Calculated properties

* gas-phase dissociative ionization e⁻ + GeMe(OH)3 → Ge(OH)3⁺ + CH3 + 2 e⁻: CCSD(T)//ωB97X-D3(BJ) (remark: not checked against measurements) 0 K thermochemical limit for the reaction 11.18 eV